DFT results

1. clean Ta(110), surface Ta atom (bonded to H and 10 Ta; level with the adsorbate-free surface's top heavy atom; one of 2 alike) beside reacted MgCp2 (split into C10H8Mg (on Ta) and 2 × H (on Ta)), coverage 0.81 per nm²: RPBE ΔSCF on r2SCAN+rVV10 geometries (remark: its lab check passed, but had no case like this; other products may be lower) Ta 4f7/2 BE (vs. EF, one-point calibration to experiment) 21.91 eV, ΔBE(Ta 4f7/2) vs. the substrate peak 0.35 eV